α-NbPd3, Pd-site Li (Li_Pd) (site 1 of 2), 3.7% Li doping | r²SCAN | electronic density of states near the Fermi level (within about 0.4 eV) 0.487 states/eV per atom
orthorhombic Ti3NbGe8 (space group C222), Ti-site Hf (Hf_Ti) (site 2 of 2), 1 in every 6 substituted | HSE06 | electronic density of states near the Fermi level (within about 0.4 eV) 0.246 states/eV per atom
tetragonal YbZn11 (space group I41/amd), Zn-site Cd (Cd_Zn) (site 1 of 3), 1 in every 22 substituted | HSE06 | electronic density of states near the Fermi level (within about 0.4 eV) 0.165 states/eV per atom
tetragonal Y4Au3Zn (space group P4/mmm), neutral Zn-site vacancy (V_Zn), 32-atom host supercell | PBEsol | electronic density of states near the Fermi level (within about 0.4 eV) 0.754 states/eV per atom
orthorhombic ScInMnSe3 (space group Cmcm) | HSE06 (remark: not the ground state) | electronic density of states near the Fermi level (within about 0.4 eV) 0.044 states/eV per atom | spin polarization P close to the Fermi level -68.66 % | largest atomic spin magnetic moment 4.312 μB
trigonal Ta2Sn3S2Se8 (space group P3m1), neutral Se-site vacancy (V_Se) (site 6 of 8), 45-atom host supercell | HSE12s | electronic density of states near the Fermi level (within about 0.4 eV) 0.270 states/eV per atom
tetragonal CdSn7O8 (space group P4mm), Sn-site Au (Au_Sn) (site 1 of 7), 1 in every 14 substituted | r2SCAN+D3(BJ) (remark: doubtful: the cells may differ in a second way, such as a distortion that only some of them made, so their differences needn't come from the stated change) | electronic density of states near the Fermi level (within about 0.4 eV) 0.085 states/eV per atom
hexagonal HfCuGa (space group P-62m) | PBEsol | electronic density of states near the Fermi level (within about 0.4 eV) 0.349 states/eV per atom